Computed values

At the rev-vdW-DF2 level, Mo₃WSe₂Te₆ [P3m1, No. 156] (ε_[11̄00] = -3%, uniaxial) shows a lattice constant a of 3.405 angstrom, a lattice parameter c of 27.76 angstrom, a crystal density of 8.163 g/cc, a mean nearest-neighbour distance of 2.652 angstrom, a shortest Te–neighbor distance in the first coordination shell of 2.700 angstrom and a distance from Te to its farthest first-shell neighbor of 2.732 angstrom.
At the PBE+U level, Ir₆Gd₆As₁₇ [I4̄3m, No. 217] shows a lattice constant a of 10.68 angstrom.